Computed values

formula	functional	remark	n at 1550 nm
melt-quenched amorphous Ge–Te–Se (35 at.% Ge, 31 at.% Te and 34 at.% Se)	r2SCAN with HSE06's shift	a learned potential made the glass	3.496
melt-quenched amorphous As–Sb–Te (18 at.% As, 39 at.% Sb and 43 at.% Te)	r2SCAN with HSE06's shift	a learned potential made the glass	5.105
melt-quenched amorphous Ge–Sb–Se (38 at.% Ge, 25 at.% Sb and 37 at.% Se)	r2SCAN with HSE06's shift	a learned potential made the glass	4.532
melt-quenched amorphous Ge–Te–Se (47 at.% Ge, 22 at.% Te and 31 at.% Se)	r2SCAN with HSE06's shift	a learned potential made the glass	4.085